Simulation summary

According to binary-encounter-Bethe (BEB) theory on Hartree-Fock orbitals with an ωB97M-V threshold, gaseous Ti(tBu)(OMe)3 (name: (tert-butyl)trimethoxotitanium) (remark: not checked against measurements) has a total electron-impact ionization cross section at 50 eV of 24.4 Å², a total electron-impact ionization cross section at 70 eV of 26.5 Å², a total electron-impact ionization cross section at 100 eV of 26.4 Å², a total electron-impact ionization cross section at 200 eV of 21.6 Å², a total electron-impact ionization cross section at 500 eV of 13.0 Å² and a total electron-impact ionization cross section at 1000 eV of 7.93 Å². According to binary-encounter-Bethe (BEB) theory on G0W0 levels//ωB97X-D3(BJ), gaseous Zr(NEtMe)4 (name: tetrakis(ethylmethylamido)zirconium (TEMAZ)) (remark: not checked against measurements) has a total electron-impact ionization cross section at 50 eV of 50.6 Å², a total electron-impact ionization cross section at 70 eV of 53.2 Å², a total electron-impact ionization cross section at 100 eV of 51.4 Å², a total electron-impact ionization cross section at 200 eV of 40.4 Å², a total electron-impact ionization cross section at 500 eV of 23.5 Å² and a total electron-impact ionization cross section at 1000 eV of 14.2 Å². At the binary-encounter-Bethe (BEB) theory on Hartree-Fock orbitals with an ωB97M-V threshold level, gaseous Co(CO)2(NO)(thf) (name: dicarbonyl(nitrosyl)(tetrahydrofuran)cobalt) (remark: not checked against measurements; its ionization threshold is unsure; Hartree-Fock's electronic state differs from DFT's, so it's rougher; spin-contaminated) shows a total electron-impact ionization cross section at 50 eV of 18.1 Å², a total electron-impact ionization cross section at 70 eV of 20.4 Å², a total electron-impact ionization cross section at 100 eV of 21.0 Å², a total electron-impact ionization cross section at 200 eV of 18.2 Å², a total electron-impact ionization cross section at 500 eV of 11.5 Å² and a total electron-impact ionization cross section at 1000 eV of 7.22 Å².